Simulation summary

GdV0.5Al0.5O3 in Pnma, random alloy | DFT-HSE06 | theoretical energy gap: 2.7 eV
Ga2Se5(20-1) surface in C2/m, outermost layer Se, subsurface Se and Ga | r2SCAN+rVV10 | E_cleav: 19.1 meV/Å^2 | scalar surface stress ½ Tr f (positive if tensile): 0.0 N/m
BaSc4Si5O17 in P21/m, (100) surface, ending in 2 O over Sc2O7 | DFT-r2SCAN | surface energy γ: 1.1 J/m²
SnZnNd(10-14) surface in P63/mmc, outermost layer Zn, subsurface Sn | DFT-r2SCAN | electron work function: 3.8 eV
zinc oxide, Zn_i defect | DFT-HSE06 (remark: further charges may be stable) | (2+/+) level relative to the valence band maximum: 2.40 eV | (2+/+) level's depth below the conduction band minimum: 0.13 eV | donor ionization energy (+/0): 0.03 eV
zircon-type hafnium silicate, B_Si defect | DFT-HSE06 (remark: shallow levels aren't counted) | upper limit of the stable charge-state range: 1 e | lowest stable q: -1 e
tetragonal barium tungstate, O_i defect | DFT-HSE06 | acceptor ionization energy (0/−): 3.28 eV | (0/−) level's depth below the conduction band minimum: 3.04 eV | (−/2−) level relative to the valence band maximum: 3.35 eV | (−/2−) level's depth below the conduction band minimum: 2.97 eV
Ga2TeS2 in I41md, v_S defect, at the defect's most favorable μ limit | r2SCAN+rVV10 with HSE06 band edges | energy of defect formation with the Fermi level at the gap centre: 1.63 eV
CuAlCl4 in P-42c, interstitial H | r2SCAN with HSE06 band edges | (+/0) level relative to the valence band maximum: 1.20 eV | donor ionization energy (+/0): 3.29 eV | acceptor ionization energy (0/−): 2.21 eV | (0/−) level's depth below the conduction band minimum: 2.28 eV
yttrium oxyfluoride in P21/c, F_i defect | r2SCAN with HSE06 band edges (remark: further charges may be stable) | acceptor ionization energy (0/−): 1.35 eV | (0/−) level's depth below the conduction band minimum: 5.31 eV
Mn0.25Rh0.75Sn2 in I4/mcm, random solid solution | DFT-r2SCAN | average Mn–Mn nearest-neighbor distance: 2.70 Å | mean first-shell distance R for Mn–Rh pairs: 2.72 Å | mean first-shell distance R for Mn–Sn pairs: 2.87 Å | average Rh–Rh nearest-neighbor distance: 2.90 Å | mean first-shell distance R for Rh–Sn pairs: 2.81 Å
BiZr2O2 in I4/mmm, (001) surface, ending in half a plane of Bi over Zr | DFT-r2SCAN | electron work function: 5.1 eV
PtOF2 in Pca21, S_O defect, in equilibrium with the host's decomposition products | r2SCAN+rVV10 with HSE06 band edges | charge-state +1 formation energy (E_F at the VB maximum): 3.32 eV | charge-state 0 formation energy (E_F at the VB maximum): 3.50 eV
GeSb2Te4 in R3m, interstitial Ge, in the growth that favours it most | r2SCAN+rVV10 with HSE06 band edges (remark: further charges may be stable) | energy of defect formation with the Fermi level at the gap centre: 1.17 eV
zincblende zinc sulfide in F-43m, Sb_S defect | r2SCAN with HSE06 band edges | (2+/+) level relative to the valence band maximum: 0.28 eV | (2+/+) level's depth below the conduction band minimum: 3.09 eV | acceptor ionization energy (0/−): 1.64 eV | (0/−) level's depth below the conduction band minimum: 1.73 eV
monoclinic GaAlO3 in C2/m, F on O's site, site 4i at 0.17 0 0.62 | r2SCAN with HSE06 band edges (remark: further charges may be stable) | unpaired-electron count n_unp at a net charge of +1: 0.00 | unpaired-electron count n_unp at a net charge of 0: 1